We ran DFT (PBEsol) on the Mn-Fe compound MnFe<sub>2</sub> in P-3m1 ((10-10) biaxial strain, ε = -0.75%) and found that its electronic DOS in a window of about ±0.2 eV centered on the Fermi energy is 1.270 states/eV per atom, its mean magnitude of the group velocity on the Fermi surface is 2.693 10⁵ m/s, its electron spin polarization in an energy window around E<sub>F</sub> is 52.09 % and its maximum spin magnetic moment on a single atom is 2.057 μB.
When L12 NbCo3 in Pm-3m (-3% biaxial strain in the (001) plane, other dimensions held) is calculated with DFT (PBE), the electronic DOS in a window of about ±0.2 eV centered on the Fermi energy is 0.947 states/eV per atom, the mean magnitude of the group velocity on the Fermi surface is 2.732 10⁵ m/s, the total energy per atom referenced to zero strain is 40.53 meV atom⁻¹ and the mean in-plane stress σ<sub>∥</sub> (positive = tensile) is -18.87 GPa.
When Sc<sub>2</sub>MnS<sub>4</sub>Cl<sub>2</sub> in I4/mmm is calculated with DFT (PBE), the electronic DOS in a window of about ±0.2 eV centered on the Fermi energy is 0.529 states/eV per atom and the maximum spin magnetic moment on a single atom is 3.281 μB.
We ran optB88-vdW on MoReS<sub>3</sub>Se in P3m1 ((0001) biaxial strain, ε = -3%) and found that its electronic DOS in a window of about ±0.2 eV centered on the Fermi energy is 0.253 states/eV per atom.
When NiAs-type CrTe in P6<sub>3</sub>/mmc is calculated with DFT (PBEsol) (remark: not the ground state), the electronic DOS in a window of about ±0.2 eV centered on the Fermi energy is 1.202 states/eV per atom and the maximum spin magnetic moment on a single atom is 3.098 μB. Measurements on CrTe (P63/mmc) find an ordered moment of 2.45 μB (NiAs type, for Cr).
We ran DFT (PBE) on B2 TiRu and found that its electronic DOS in a window of about ±0.2 eV centered on the Fermi energy is 0.257 states/eV per atom and its mean magnitude of the group velocity on the Fermi surface is 7.063 10⁵ m/s.
When HfZrTi2Si4 in Pm is calculated with DFT (PBEsol), the electronic DOS in a window of about ±0.2 eV centered on the Fermi energy is 0.288 states/eV per atom.
We ran SCAN on the copper sulfide CuS in P4<sub>2</sub>/mmc ((001) biaxial strain, ε = +3%) and found that its electronic DOS in a window of about ±0.2 eV centered on the Fermi energy is 0.382 states/eV per atom and its mean magnitude of the group velocity on the Fermi surface is 6.425 10⁵ m/s.
When the Fe-Co-Ni compound FeCoNi in P2/m is calculated with revTPSS, the electronic DOS in a window of about ±0.2 eV centered on the Fermi energy is 0.754 states/eV per atom, the electron spin polarization in an energy window around E<sub>F</sub> is -61.10 % and the maximum spin magnetic moment on a single atom is 2.705 μB.
When B2 VRu in Pm-3m is calculated with DFT (PBE), the electronic DOS in a window of about ±0.2 eV centered on the Fermi energy is 1.531 states/eV per atom, the mean magnitude of the group velocity on the Fermi surface is 3.082 10⁵ m/s, the unscreened plasma energy averaged over polarisation directions is 6.065 eV and the direction-averaged ρλ is 5.012 10⁻¹⁶ Ω m².
When PtZnAl4 in I422 (-1.6% uniaxial strain along [001]) is calculated with DFT-LDA, the electronic DOS in a window of about ±0.2 eV centered on the Fermi energy is 0.342 states/eV per atom, the total energy per atom referenced to zero strain is 2.379 meV atom⁻¹ and the uniaxial stress (tension positive) is -3.179 GPa.
We ran optB88-vdW on CsCl-type ScCu and found that its electronic DOS in a window of about ±0.2 eV centered on the Fermi energy is 0.689 states/eV per atom, its mean magnitude of the group velocity on the Fermi surface is 4.798 10⁵ m/s, its arithmetic mean of the Voigt and Reuss shear moduli is 39.37 GPa, its Young's modulus E in the Hill approximation is 103.4 GPa, its elastic stiffness coefficient c<sub>11</sub> is 131.2 GPa and its elastic stiffness coefficient c<sub>12</sub> is 72.95 GPa.
We ran WC on SiSn in Fm-3m and found that its electronic DOS in a window of about ±0.2 eV centered on the Fermi energy is 0.526 states/eV per atom, its mean magnitude of the group velocity on the Fermi surface is 12.88 10⁵ m/s and its energy difference ΔE with respect to the P3m1 phase is 152.9 meV atom⁻¹.
We ran LDA+SOC on the palladium platinum nickel silicide PdPtNi<sub>2</sub>Si<sub>4</sub> in Pm (under uniaxial strain of +1.5% in the [010] direction) and found that its electronic DOS in a window of about ±0.2 eV centered on the Fermi energy is 0.262 states/eV per atom.
When the Ti-W compound TiW in P2<sub>1</sub>/m is calculated with LDA (VWN), the electronic DOS in a window of about ±0.2 eV centered on the Fermi energy is 1.207 states/eV per atom and the mean magnitude of the group velocity on the Fermi surface is 3.346 10⁵ m/s.
We ran DFT (PBEsol) on the titanium molybdenum aluminum carbide TiMo<sub>3</sub>Al<sub>2</sub>C<sub>2</sub> in P3m1 (under uniaxial strain of -1% in the [0001] direction) (remark: doubtful: the k-mesh, or the interpolation on it, may be too coarse) and found that its electronic DOS in a window of about ±0.2 eV centered on the Fermi energy is 0.359 states/eV per atom.
When heazlewoodite-type Ni<sub>3</sub>Se<sub>2</sub> ((0001) biaxial strain, ε = -1.5%) is calculated with r2SCAN meta-GGA, the electronic DOS in a window of about ±0.2 eV centered on the Fermi energy is 0.406 states/eV per atom, the total energy per atom referenced to zero strain is 5.954 meV atom⁻¹ and the mean in-plane stress σ<sub>∥</sub> (positive = tensile) is -4.157 GPa.
When the W-Mo compound WMo in Amm2 (under uniaxial strain of +1.5% in the [010] direction) is calculated with DFT-LDA, the electronic DOS in a window of about ±0.2 eV centered on the Fermi energy is 0.539 states/eV per atom.
When the Ni-Au-Sn compound NiAuSn<sub>8</sub> in C222 (under uniaxial strain of +4.5% in the [001] direction) is calculated with DFT (PBEsol), the electronic DOS in a window of about ±0.2 eV centered on the Fermi energy is 0.431 states/eV per atom.
We ran r2SCAN+rVV10 on ScGeSbTe<sub>4</sub> in R3m (remark: doubtful) and found that its electronic DOS in a window of about ±0.2 eV centered on the Fermi energy is 0.053 states/eV per atom.
When the palladium nickel silicide PdNiSi<sub>2</sub> in Pmn2<sub>1</sub> is calculated with DFT-LDA, the electronic DOS in a window of about ±0.2 eV centered on the Fermi energy is 0.243 states/eV per atom.
When the palladium indium silicide PdInSi in I4mm (with the lattice vectors of AuInSi) is calculated with r2SCAN meta-GGA, the electronic DOS in a window of about ±0.2 eV centered on the Fermi energy is 0.454 states/eV per atom and the mean magnitude of the group velocity on the Fermi surface is 8.832 10⁵ m/s.
We ran r2SCAN+D3(BJ) on AuGaAlP3 in P3m1 and found that its electronic DOS in a window of about ±0.2 eV centered on the Fermi energy is 0.303 states/eV per atom.
When the thorium nickel phosphide ThNi<sub>2</sub>P<sub>2</sub> in P4/nmm (under biaxial strain of +2.25% in the (100) plane, other dimensions fixed) is calculated with DFT (PBEsol), the electronic DOS in a window of about ±0.2 eV centered on the Fermi energy is 0.469 states/eV per atom, the total energy per atom referenced to zero strain is 17.47 meV atom⁻¹ and the mean in-plane stress σ<sub>∥</sub> (positive = tensile) is 7.938 GPa.